* SrMg2Bi2 (C2/m): r2SCAN+rVV10 shifted to the HSE06 gap refractive index at long wavelengths 3.61, electronic permittivity 13.0, refractive index at 589 nm 4.85, birefringence at long wavelengths 0.535, birefringence at 589 nm 1.382, onset of direct absorption at 1 per μm 0.85 eV
* PbSO4 (Pnma): r2SCAN shifted to the HSE06 gap refractive index at long wavelengths 1.82, electronic permittivity 3.33, refractive index at 589 nm 1.85, birefringence at long wavelengths 0.007, birefringence at 589 nm 0.007, Abbe number 42 [measured: refractive index 1.88 (at 589 nm), size of the birefringence 0.017 (anglesite, at 589 nm, gamma minus alpha)]
* IrF4 (Fdd2): r2SCAN shifted to the HSE06 gap refractive index at long wavelengths 2.05, electronic permittivity 4.18, refractive index at 589 nm 2.50, birefringence at long wavelengths 0.252, birefringence at 589 nm 0.887, onset of direct absorption at 1 per μm 1.92 eV
* K2FeCl4 (P21): r2SCAN+U+rVV10 shifted to the HSE06 gap refractive index at long wavelengths 1.63, electronic permittivity 2.65, refractive index at 589 nm 1.65, birefringence at long wavelengths 0.016, birefringence at 589 nm 0.018, Abbe number 39